{"compound": "GaNb2", "space_group": "P-62m", "method": "DFT-HSE06", "mean atomic volume [Å3/atom]": 17}